DFT results

compound, system, method, remark, thermodynamic transition level (+2/+1) with respect to the valence band maximum of orthorhombic Hf₀.₅Zr₀.₅O₂ [eV], transition level below conduction band of orthorhombic Hf0.5Zr0.5O2 (+2/+1) [eV], "E(+2/+1) − EV, with EV of amorphous SiO₂ [eV]", energy from the +2/+1 transition level up to the amorphous SiO₂ CBM [eV]
an O vacancy near the interface of orthorhombic Hf0.5Zr0.5O2(100) on amorphous SiO2, "1.9 Å into the amorphous SiO2 from interface 1, at a site bonded to 2 Si", HSE06, one site in one model; a metastable level; the defect moves or rebonds away from this site; a nearby site is lower; a lower state of another sort isn't counted; not converged with the cell's size; this method missed its lab check, 3.71, 1.85, 4.23, 3.24